Simulation summary

crystal	space group	functional	hole effective mass (harmonic mean over directions) [m_0]
ordered Mg0.2Zn0.8Te	No. 119	MS-PBEl	0.254